{"formula": "Ba4P2S", "sg": "I41/amd", "case": "Sb atom occupying a P lattice site, 1-in-8 replacement", "xc": "M08-HX", "calculated width of the largest electronic gap close to E_F [eV]": 2.760, "calculated HOMO-LUMO energy gap ΔE_HL [eV]": 2.760}